DFT results

Ru (0001), bare, reaction Ru(tmm)(CO)3 → Ru(tmm)(CO)2* + CO* (Ru(tmm)(CO)3 = tricarbonyl(trimethylenemethane)ruthenium) at a full inhibitor layer of butyl(dimethylamino)dimethylsilane (bound by SiMe2(nBu)(NMe2) → SiC8H20N* + ½ H2; 1.9 per nm²), 10 Pa gas pressure, 1.57 nm² cell by transition-state theory on r2SCAN+rVV10 (remark: not checked against measurements; from a constrained structure, not a true saddle; the inhibitors move aside, over an unknown barrier; the rate leaves out the wait in a deeper state, so may be far too fast; the top may be a constrained point on the way into the layer; with estimated vibrations) → Arrhenius parameter E$_a$ for the rate constant from the adsorbed state at 250 °C 0.28 eV, log10 A (s⁻¹), reaction from the adsorbed state, 250 °C 12.1, log k (base 10, k in s⁻¹) for the surface reaction from the adsorbed state at 250 °C 9.4, log10 of the reverse rate constant in s⁻¹ at 250 °C -22.3, log10 of the reactive sticking coefficient at 250 °C -6.3